DFT results

Substitutional Mo on the C site in 4H-carborundum (space group P6_3mc) (4H polytype, hexagonal (h) C site, charge +2, Mo relaxed off the site, like an interstitial beside a vacancy, no free-carrier scattering, 1e20 defects/cm³, averaged over directions) was studied in PBEsol (partly with r2SCAN force constants) + T-matrix and Boltzmann transport (remark: the same calculation in r2SCAN missed its lab check on dopants that give free carriers; the defect's scattering is probably a little low; from a small supercell, whose images affect the defect strongly), where its relative decrease in lattice thermal conductivity κL at 300 K equals 74 % and its Δ(1/κ) at 300 K equals 6.6 m K/kW.